First-principles data

1. MgAg<sub>2</sub>SiS<sub>4</sub> (Fmm2, No. 42): PET-MAD-S 1.6 (machine-learned potential) volume 21.7 Å³/atom